Simulation summary

Formula	Symmetry	Functional	Energy of mixing from Hf3TiO8 and Hf3ZrO8 in the I-42m structure [meV/atom]
Hf6ZrTiO16	Amm2	DFT (PBEsol)	11.06